formula; space group; functional; incompressibility [GPa]
Ti4GaSiC2; P-6m2, No. 187; DFT (r2SCAN); 162
SrCa2O3; P-3m1, No. 164; DFT (r2SCAN); 108
CuS2O5; C2/c, No. 15; r2SCAN+rVV10; 23
BaPt2GeBi; P21/m, No. 11; DFT (r2SCAN); 89
MgSn2Se4; C2, No. 5; r2SCAN+rVV10; 22
ScTiCu4; P4/mmm, No. 123; DFT (r2SCAN); 131
Y2Ru3Zn; R-3m, No. 166; DFT (r2SCAN); 143
La6InSi2; Immm, No. 71; DFT (r2SCAN); 42
Cs3NpO2Cl4; C2/c, No. 15; r2SCAN+rVV10; 19
Hf3Au2In3; P-62m, No. 189; DFT (r2SCAN); 121
MnNiRhSn; I-4m2, No. 119; DFT (r2SCAN); 164
CaZn10In; Pmmm, No. 47; DFT (r2SCAN); 69
PbTaS2; P63/mmc, No. 194; DFT (r2SCAN); 78
YAlC; Cmcm, No. 63; r2SCAN+rVV10; 109
Sr2Zn3; Cmcm, No. 63; DFT (r2SCAN); 31
Ca2Zn6Si3; P-62m; DFT (r2SCAN); 73